4H-SiC (#186), Mo in an interstitial position (Mo(i)), 4H polytype, charge +3, spin 3/2, about C3v symmetry, nucleus: Si with 4 C at 1.87 to 1.88 Å, 3.97 Å from the atom with the most spin, mean of 3 alike / r²SCAN on HSE06 geometries (remark: the ground state is unsure; the isotropic part lacks core polarization) / isotropic ²⁹Si hyperfine coupling a: 4.97 MHz / axial ²⁹Si hyperfine coupling b (A∥ = a + 2b): 0.12 MHz